DFT results

Task: estimate the r²SCAN result for Sc5Si6 in Cmmm.
Answer: surface energy for the energetically favored orientation and termination 1.01 J/m2

Q: What does r²SCAN give for SnTiRh$_{2}$ in I4/mmm?
A: The surface energy for the energetically favored orientation and termination is 1.26 J/m2 and the work function Φ for the most stable facet and termination is 4.52 eV.

Task: estimate the r²SCAN result for Rh2Ge in Pnma.
Answer: surface energy for the energetically favored orientation and termination 1.64 J/m2 and work function Φ for the most stable facet and termination 4.46 eV